First-principles data

[rev-vdW-DF2] pristine (0001) facet of Ru, ordered monolayer of the alcohol C4H10O (R-OH → RO* + ½ H2, R = butyl) (remark: not checked against measurements; a small difference, which magnifies errors): reaction energy per added molecule (on going from 3.97 to 4.54 per nm², negative if favourable) = -0.8 eV, reaction energy per added molecule (on going from 4.54 to 5.29 per nm², negative if favourable) = -0.9 eV
[HSE06 ΔSCF on r2SCAN+rVV10 geometries] amorphous SiO₂ with 4.1 Si-CH₃ groups/nm², C atom (in C3H6O2; bonded to 3 H and C) of reacted EtCOOH (turned into C4H9O2 (with CH3 from the slab, on Si)), adsorbate coverage of 0.69 per nm² (remark: not checked against measurements; one small patch, and a learned potential made the glass; other products may be lower): core-level C 1s binding-energy shift (relative to C bonded to 3 H and C in gaseous EtCOOH) = -1.13 eV
[r²SCAN] Ti at the coincidence interface of Cu(111) with bcc Ta(110), most stable site, one solute atom per 0.78 nm², matched at 14:10 surface cells, rotated by 10.2°, Ta strained by 3.1% and -2.7% (remark: an idealized interface, with no sites tried inside the Ta): shortest Ti-Cu distance from the solute = 2.54 Å, shortest Ti-Ta distance from the solute = 2.66 Å, Bader charge of the Ti solute = 1.26 e, Hirshfeld magnetic moment of the Ti solute = 0.00 μB, Voronoi volume of the Ti solute = 13.8 Å³
[r²SCAN] InGaZnO₄ in a low-density amorphous state at 5.24 g/cm³, Zn atom (bonded to 4 O at 1.89 to 2.05 Å) (the higher in coupling of 2 such), pristine, quenched model 1 (remark: such values missed their lab check; a learned potential made the glass): quadrupole coupling C_Q of ⁶⁷Zn = 23.0 MHz, field-gradient asymmetry η = 0.36
[r²SCAN] germanium in Fd3̄m, Sn on Ge's site at the 90° Shockley partial, Burgers vector 1/6⟨112⟩, line along ⟨110⟩, glide plane (111), core structure: glide set, with the single-period reconstruction, one defect per 16.1 Å of line (remark: this method missed its lab check in Si): binding energy to the dislocation (positive if they attract, Fermi level 0.02 eV above the valence band) = 0.35 eV, binding energy to the dislocation (positive if they attract, Fermi level 0.25 eV above the valence band) = 0.35 eV
[transition-state theory on r2SCAN+rVV10] clean (111) surface of copper, reaction Hf(NMe2)4 → C8H23HfN4* + H* (by C-H scission; Hf(NMe2)4 = tetrakis(dimethylamido)hafnium) at a full inhibitor layer of hexanethiol (bound by HexSH → C6H13S* + ½ H2; 6.1 per nm²), less one molecule per cell,, 10 Pa gas pressure, 1.48 nm² cell (remark: not checked against measurements; a structure isn't fully relaxed; a surface atom is drawn up, over an unknown barrier; from a constrained structure, not a true saddle; includes a rearrangement of the surface; the inhibitors move aside, over an unknown barrier; with estimated vibrations): Arrhenius activation energy of the reaction from the adsorbed state (250 °C) = 3.55 eV, log10 of the prefactor of the reaction from the adsorbed state in s⁻¹ (250 °C) = 9.9, log10 of the rate constant of the reaction from the adsorbed state in s⁻¹ (250 °C) = -24.3, log10 of the reaction probability per collision (250 °C) = -39.0
[optB88-vdW//PBE0-D3(BJ)] gas-phase reaction Ta(N(CH3)2)5 → TaH(N(CH3)2)4 + CH3NCH2 (remark: not checked against measurements): reaction enthalpy at 298 K = 150.7 kJ/mol
[r2SCAN+rVV10] W(NtBu)2(NMe2)2 adsorbed on bare Mo(110), non-dissociative adsorption, θ = 0.65 nm⁻² (remark: this method missed its lab check; partly dissociated, with a bond stretched by over 18%; at best metastable, as a reacted form is lower in r2SCAN+rVV10): adsorption energy (negative if bound) = -4.71 eV
[ωB97M-V/SMD//B3LYP-D4] the third transition state in the aqueous oxidation of the In-P bond of In(OH)2(H2O)-PH2 (a cluster model of InP) by HO2⁻, 3 further explicit waters, etchant at 1 mol/L, multistep oxidation; at this point: 2 H transfers: In-P Wiberg bond order (bond to the leaving group) = 0.51, intrinsic atomic orbital charge on the central In = 1.39 e, intrinsic atomic orbital charge on the leaving P = 0.75 e
[TASK on r2SCAN+rVV10 geometries] shorted capacitor of monoclinic (P21/c) Hf0.5Zr0.5O2 (001) between Si-ended CoSi2(001) electrodes, 8 cation planes thick, ordered alloy, clamped to the polar phase's lattice, twofold axis a along the polar phase's long axis, fluorite-type CoSi2 strained to fit the film, abrupt single-domain model (remark: not checked against measurements; the electrode is strained by up to 5.1%): out-of-plane electric field in the film (magnitude) = 0.0 MV/cm
[a collision-limit estimate on CCSD(T)//PBE0-D3(BJ)] gas-phase reaction Zr(NMe2)3(OMe) → Zr(NMe2)3 + OMe (remark: not checked against measurements): log10 of an upper bound on the high-pressure rate constant in s⁻¹ (200 °C) = -35.2, log10 of an upper bound on the high-pressure rate constant in s⁻¹ (300 °C) = -25.8, log10 of an upper bound on the high-pressure rate constant in s⁻¹ (400 °C) = -19.2
[LC-ωPBE-D3(BJ)/SMD//B3LYP-D4] the aqueous cleavage of the Ge-H bond of GeH(GeH3)2-H (a cluster model of germanium) by F⁻, 6 further explicit waters, etchant at 1 mol/L, direct path with no adduct (remark: this method missed its lab check; the change with temperature is unreliable; ωB97M-V's barriers for Ge and SiGe are far above those from measured etch rates): log10 of the Eyring rate per bond in s⁻¹ (80 °C, 1 mol/L of etchant) = -12.8